Simulation summary

Be5Fe (F-43m), uniaxially strained by -1.5% along [001] / PET-OMat-S (machine-learned potential) / V/N: 8.2 A^3/atom
La3Y2LuO9 (P3m1), (10-10) plane strained biaxially by -1.5% / CHGNet 0.3.0 (machine-learned potential) / V/N: 15.0 A^3/atom